DFT results

When an O atom (neighbours Ga at 1.84 Å (which has 4 O), Ga at 1.86 Å (4 O), Ga at 1.89 Å (5 O)) in Ga-Zn-O in the amorphous phase (Ga:Zn at. ratio 2:1) (quenched sample no. 3, free of defects, convolved with a 1 eV broadening function, energies calibrated on the observed peak of ZnO) is calculated with LAK with a full core hole on r²SCAN geometries (remark: not checked against measurements; a learned potential made the glass), the σ_abs at the only O K-edge peak is 1.21 Mb. When a Rh_C center in 4H-silicon carbide (4H polytype, Rh displaced from the quasi-cubic C site, q = -1) is calculated with r²SCAN, the Rh off-centering distance d_off is 0.56 Å.